Simulation summary

- scheelite-type PbMoO$_4$, niobium incorporated on the molybdenum sublattice (Nb$_\text{Mo}$), 1 in 4: GGA-PBEsol energy of substitution -0.21 eV
- LuN (Fm-3m), (001) surface, 11.7 Å film: TPSS (remark: doubtful: it includes the strain energy of another functional's geometry) surface energy per unit area 1.23 J/m2
- BaNi$_2$As$_2$ (C2/m), (001) surface, 4.0 Å film: GGA-PBEsol (remark: doubtful: it includes the strain energy of another functional's geometry) surface energy per unit area 0.90 J/m2
- wolframite InTaO$_4$, (001) surface, 10.4 Å film: GGA-PBE ionization energy 6.72 eV
- orthorhombic GeS (Pnma), atomically thin sheet, 4 layers: rev-vdW-DF2 energy of cleavage 0.52 J/m2
- Sb$_2$SeTe$_2$, atomically thin sheet: GGA-PBEsol (remark: doubtful) ionization energy 4.98 eV
- CoCuSi2 (Pmn21), (100) surface, 10.2 Å film: GGA-PBEsol surface energy per unit area 1.98 J/m2
- Al$_6$As$_2$PSb$_3$ (P31m): MACE-MPA-0 (machine-learned potential) E$_f$ -0.31 eV per atom
- SiGe (Pmma): GGA-PBE bulk modulus 74 GPa
- Tl$_2$O (R$\bar{3}$m), atomically thin sheet, 4 layers: r²SCAN+rVV10 (remark: doubtful) hole effective mass m$_h$* harmonically averaged over directions 2.986 m0
- TiSi (Cmmm), (100) surface, 5.4 Å film: r2SCAN meta-GGA work function φ 3.95 eV
- Ir2NiSi6 (I4/mmm), (100) surface, 5.9 Å film: GGA-PBEsol surface energy per unit area 1.57 J/m2
- CrMoCN (P3m1), (11$\bar{2}$0) surface, 4.2 Å film: DFT-LDA (remark: doubtful) work function φ 4.75 eV
- HfNbAlC (P$\bar{3}$m1), (10$\bar{1}$0) surface, 5.5 Å film: GGA-PBE surface energy per unit area 2.39 J/m2
- Bi3SbS2Te4 (Cm): rev-vdW-DF2 calculated maximum bandgap in the neighbourhood of the Fermi energy 0.522 eV, calculated occupied-unoccupied gap 0.522 eV
- B$_2$O$_3$ (R$\bar{3}$c), atomically thin sheet, 2 layers: HSE06@PBE ionization energy 8.70 eV